Computed values

lithium tetrabromogallate [Cmmm, #65], cell parameters taken from LiAlBr4 by DFT-r2SCAN → orientationally averaged effective hole mass (harmonic average) 1.072 m_e